fluorinated m-HfO2(-111) (18.3 F/nm²), one impact of a neutral 35 eV Ar atom, incident along the normal, aimed at a point 0.1 Å from the middle of the widest gap between the top atoms, on a line that passes 1.73 Å from F 1.0 Å above the top and 1.85 Å from F 0.3 Å above the top, slab at 0 K by r2SCAN molecular dynamics (remark: one trajectory, not a mean) => energy of the most energetic F recoil in the target 4.68 eV